Computed values

GaTaO4 (space group Pnc2, orthorhombic) was studied in r²SCAN, where its maximum longitudinal piezoelectric stress coefficient equals 1.15 C/m², its longitudinal d_max equals 8.1 pC/N, its max. shear d coefficient equals 19.8 pC/N, its hydrostatic piezoelectric strain coefficient (magnitude) equals 1.0 pC/N, its longitudinal g_max equals 35.9 mV m/N and its largest squared electromechanical coupling coefficient for thickness vibration equals 1.9 %.

GaPSe3S (space group P1) was studied in r2SCAN+rVV10 and r2SCAN, where its maximum longitudinal piezoelectric stress coefficient equals 0.10 C/m², its longitudinal d_max equals 2.2 pC/N, its max. shear d coefficient equals 7.2 pC/N, its hydrostatic piezoelectric strain coefficient (magnitude) equals 2.2 pC/N, its longitudinal g_max equals 28.7 mV m/N and its largest squared electromechanical coupling coefficient for thickness vibration equals 0.2 %.